First-principles data

(0001) face of wurtzite-structure ZnO after hydroxylation, carrying 5.6 OH bridges per nm², surface Zn atom (bonded to H and 3 O; 1.4 Å below the adsorbate-free surface's top heavy atom) beside reacted B2H6 (rearranged), coverage 0.92 per nm² by r²SCAN+rVV10 (remark: the slab has an unscreened polarization field; other products may be lower) => length of the Zn–H bond 1.83 Å, smallest bonded Zn–O distance 1.93 Å, longest Zn-O bond distance 1.94 Å